β-tritin tetranitride
functional: DFT (LDA)
volume per atom: 15.9 Å³/atom

GeSb2Se2Te2 in Pmm2, no. 25
functional: optB88-vdW
E_f: -0.08 eV/atom

ordered Ga0.5Al0.5N in P3m1, no. 156
functional: SevenNet-l3i5+D3(BJ) (machine-learned potential)
volume per atom: 10.9 Å³/atom

K3TiF7 in P4/mbm
functional: PET-MAD-S 1.6 (machine-learned potential)
Voigt–Reuss–Hill shear modulus: 13.71 GPa
VRH Young's modulus: 36.31 GPa
C11: 38.73 GPa
C12: 33.80 GPa
C13: 25.35 GPa
C33: 66.37 GPa